DFT results

Q: What does DFT-r2SCAN give for lutetium scandium oxide (P63/mmc)?
A: The electron effective mass is 0.88 mₑ.

Q: What does N12 give for a 2D form of PbCdBr2I2 (C2/m) (number of layers: 2)?
A: The electron effective mass is 0.41 mₑ.

Q: What does DFT (LDA) give for InGaS3 (Cc)?
A: The electron effective mass is 0.19 mₑ.

Task: estimate the DFT-PBEsol result for Mg4W3TeO16 (C2).
Answer: electron effective mass 1.60 mₑ

Task: estimate the r2SCAN+SOC result for NaBaHgBi (F-43m).
Answer: electron effective mass 0.28 mₑ

Task: estimate the HSEsol result for a 2D form of platinum(IV) sulfide (R-3m) (number of layers: 2) (remark: doubtful).
Answer: electron effective mass 0.34 mₑ

Q: What does MGGAC give for Ga2Se5 (C2/m)?
A: The electron effective mass is 0.33 mₑ.

Task: estimate the DFT (LDA) result for BaSrSnO4 (Cmc21).
Answer: electron effective mass 0.40 mₑ

Task: estimate the mBEEF result for SrCaWO5 (P1) (remark: doubtful).
Answer: electron effective mass 4.07 mₑ

Task: estimate the DFT-r2SCAN result for a 2D form of ZrSn2S5Se (Cm) (number of layers: 2).
Answer: electron effective mass 1.02 mₑ

Task: estimate the HISS result for a 2D form of PbGe2Br6 (C2/m) (number of layers: 2).
Answer: electron effective mass 0.30 mₑ

Q: What does DFT-PBEsol give for SrNi2F6 (P-31m) (remark: doubtful)?
A: The electron effective mass is 5.27 mₑ.

Task: estimate the HISS result for CdHg2Zn2Se5 (R3m).
Answer: electron effective mass 0.09 mₑ

Q: What does DFT-r2SCAN give for AlB2P2As (C2)?
A: The electron effective mass is 0.32 mₑ.

Task: estimate the DFT-PBEsol result for RbLiZnS2 (I-4m2) (remark: doubtful: it relaxed to a cell whose proportions differ from the given one's by over 8%).
Answer: electron effective mass 0.25 mₑ

Task: estimate the HSE06+D3(BJ) result for a 2D form of SbTeBr (P3m1) (layer count 1).
Answer: electron effective mass 0.16 mₑ

Q: What does DFT-PBEsol give for Cs2SrZn2Se4 (C2/m)?
A: The electron effective mass is 0.22 mₑ.

Task: estimate the DFT (LDA) result for a 2D form of GeBiTe3 (P-31m) (layer count 1).
Answer: electron effective mass 0.11 mₑ

Q: What does DFT-PBEsol give for Pb2Ge8SeS3Te6 (Cm) (remark: doubtful)?
A: The electron effective mass is 0.22 mₑ.

Task: estimate the EV93 result for CaPtO3 (P6322) (remark: doubtful).
Answer: electron effective mass 1.96 mₑ

Q: What does rVV10 give for As2OS2 (P1)?
A: The electron effective mass is 0.30 mₑ.

Task: estimate the r2SCAN+D3(BJ) result for Bi5SbS9 (Cm).
Answer: electron effective mass 0.23 mₑ

Task: estimate the optB88-vdW result for Ba3Sr2CaO6 (P-62m).
Answer: electron effective mass 0.61 mₑ

Task: estimate the vdW-DF-C09 result for SrCaHgP2 (Cmc21).
Answer: electron effective mass 0.13 mₑ